DFT results

PBEsol+DMFT gives the neutral Hf self-interstitial (Hf_i) in triclinic TiHf2NbO8 (#1) (36-atom cell) a max. long-lived d moment (PM state) of 0.871 μB and a largest instantaneous d-shell magnetic moment of 1.538 μB.
PBEsol+DMFT predicts that Co substituting for Ni in Ni3In (P63/mmc) (1 in 18) has a max. long-lived d moment (PM state) of 1.221 μB and a largest instantaneous d-shell magnetic moment of 1.689 μB.
PBEsol+DMFT gives substitutional Cd on the Mn site (Cd_Mn) in AlB2-type manganese diboride (#191) (1 in 8) a max. long-lived d moment (PM state) of 2.576 μB and a largest instantaneous d-shell magnetic moment of 3.025 μB.
PBEsol+DMFT predicts that Pd substituting for Zn in ZnWO4 (P2/c) (1 in 4) has a max. long-lived d moment (PM state) of 1.544 μB and a largest instantaneous d-shell magnetic moment of 1.677 μB.
PBEsol+DMFT predicts that NbSn2 (I4/mcm) has a max. long-lived d moment (PM state) of 0.163 μB, a largest instantaneous d-shell magnetic moment of 1.747 μB and a quasiparticle mass renormalisation of 1.097.
PBEsol+DMFT predicts that orthorhombic BaFeNiP2 (#44) has a max. long-lived d moment (PM state) of 0.670 μB and a largest instantaneous d-shell magnetic moment of 1.827 μB.
PBEsol+DMFT gives Cu substituting for Ge (4-fold site) in Ge3N4 (I41/amd) (1 in 12) a max. long-lived d moment (PM state) of 0.018 μB and a largest instantaneous d-shell magnetic moment of 0.393 μB.
PBEsol+DMFT predicts that substitutional Ni on the Al site (Ni_Al) in Ta2AlC MAX phase (1 in 8) has a max. long-lived d moment (PM state) of 0.187 μB and a largest instantaneous d-shell magnetic moment of 1.073 μB.
PBEsol+DMFT gives the (110) surface plane of tetragonal Co4ZnGa3 (#123) (4.0 Å film) a max. long-lived d moment (PM state) of 0.830 μB, a largest instantaneous d-shell magnetic moment of 1.542 μB and a quasiparticle mass renormalisation of 2.406.
PBEsol+DMFT predicts that substitutional Ag on the Si site (Ag_Si) in B20 cobalt monosilicide (#198) (12.5% Ag) has a max. long-lived d moment (PM state) of 0.170 μB and a largest instantaneous d-shell magnetic moment of 1.325 μB.
PBEsol+DMFT predicts that substitutional Sn on the Nb site (Sn_Nb) in cubic ZrNbMoIr (#216) (25% Sn) has a max. long-lived d moment (PM state) of 0.000 μB and a largest instantaneous d-shell magnetic moment of 1.712 μB.
PBEsol+DMFT predicts that the (100) surface plane of monoclinic Mg3La2Co2 (#12) (9.9 Å film) has a max. long-lived d moment (PM state) of 0.338 μB, a largest instantaneous d-shell magnetic moment of 1.465 μB and a quasiparticle mass renormalisation of 1.377.
PBEsol+DMFT gives the (10-10) surface plane of hexagonal CuAuO2 (#194) (10.3 Å film) a max. long-lived d moment (PM state) of 0.323 μB, a largest instantaneous d-shell magnetic moment of 0.868 μB and a quasiparticle mass renormalisation of 1.523.
PBEsol+DMFT predicts that Rh substituting for Ge in kesterite Cu2ZnGeS4 (I-4) (1 in 4) has a max. long-lived d moment (PM state) of 0.281 μB and a largest instantaneous d-shell magnetic moment of 1.284 μB.
PBEsol+DMFT gives orthorhombic Fe13InGa2 (#38) a max. long-lived d moment (PM state) of 2.349 μB and a largest instantaneous d-shell magnetic moment of 2.628 μB.
PBEsol+DMFT predicts that the (100) surface plane of orthorhombic FeB (iron monoboride) (#63) (5.7 Å film) has a max. long-lived d moment (PM state) of 1.653 μB and a largest instantaneous d-shell magnetic moment of 2.223 μB.
PBEsol+DMFT gives rhombohedral LiTi3O6 (#146) a max. long-lived d moment (PM state) of 0.226 μB and a largest instantaneous d-shell magnetic moment of 1.226 μB.
PBEsol+DMFT gives substitutional Fe on the Cu site (Fe_Cu) in delafossite copper aluminum dioxide (#166) (14.3% Fe) a max. long-lived d moment (PM state) of 3.170 μB and a largest instantaneous d-shell magnetic moment of 3.268 μB.
PBEsol+DMFT predicts that the (110) surface plane of tetragonal Co4Zn (#87) (3.9 Å film) has a max. long-lived d moment (PM state) of 1.457 μB, a largest instantaneous d-shell magnetic moment of 1.788 μB and a quasiparticle mass renormalisation of 4.281.
PBEsol+DMFT predicts that monoclinic LaCoC2 (#9) has a max. long-lived d moment (PM state) of 0.128 μB, a largest instantaneous d-shell magnetic moment of 1.429 μB and a quasiparticle mass renormalisation of 1.254.
PBEsol+DMFT gives the (10-10) surface plane of hexagonal TaFeB (#189) (20.5 Å film) a max. long-lived d moment (PM state) of 0.521 μB, a largest instantaneous d-shell magnetic moment of 1.889 μB and a quasiparticle mass renormalisation of 1.433.
PBEsol+DMFT gives tetragonal HfMoSi4 (#123) a max. long-lived d moment (PM state) of 0.060 μB, a largest instantaneous d-shell magnetic moment of 1.691 μB and a quasiparticle mass renormalisation of 1.020.
PBEsol+DMFT predicts that triclinic TiRhPtCu (#2) has a max. long-lived d moment (PM state) of 0.072 μB, a largest instantaneous d-shell magnetic moment of 1.551 μB and a quasiparticle mass renormalisation of 1.113.
PBEsol+DMFT predicts that cubic RhBiSe (#198) has a max. long-lived d moment (PM state) of 0.035 μB and a largest instantaneous d-shell magnetic moment of 1.166 μB.
PBEsol+DMFT predicts that monoclinic La3Co2Ga3 (#12) has a max. long-lived d moment (PM state) of 0.127 μB, a largest instantaneous d-shell magnetic moment of 1.419 μB and a quasiparticle mass renormalisation of 1.154.
PBEsol+DMFT gives monoclinic MnFeS3 (#11) a max. long-lived d moment (PM state) of 2.362 μB and a largest instantaneous d-shell magnetic moment of 2.819 μB.
PBEsol+DMFT predicts that trigonal Ni2AuInSb (#156) has a max. long-lived d moment (PM state) of 0.069 μB, a largest instantaneous d-shell magnetic moment of 0.958 μB and a quasiparticle mass renormalisation of 1.247.
PBEsol+DMFT gives D03 triiron aluminide a max. long-lived d moment (PM state) of 2.294 μB and a largest instantaneous d-shell magnetic moment of 2.597 μB.
PBEsol+DMFT gives a neutral vacant Ti site (Va_Ti) in rhombohedral Mg2Ti3AlS8 (#166) (28-atom cell) a max. long-lived d moment (PM state) of 0.426 μB and a largest instantaneous d-shell magnetic moment of 1.485 μB.
PBEsol+DMFT gives substitutional K on the Ba site (K_Ba) in tetragonal BaMn2Ge2 (#139) (1 in 5) a max. long-lived d moment (PM state) of 2.475 μB and a largest instantaneous d-shell magnetic moment of 2.960 μB.
PBEsol+DMFT gives hexagonal Mg14MnBi (#187) a max. long-lived d moment (PM state) of 3.441 μB and a largest instantaneous d-shell magnetic moment of 3.549 μB.
PBEsol+DMFT gives rhombohedral PdPbF6 (#166) a max. long-lived d moment (PM state) of 0.040 μB and a largest instantaneous d-shell magnetic moment of 1.018 μB.